First-principles data

r2SCAN predicts that the (0 0 1) face of Y2Cu(SO4)2(TeO3)2 (space group No. 2) (top layer Y, then O) has a calculated gap at face of 1.38 eV.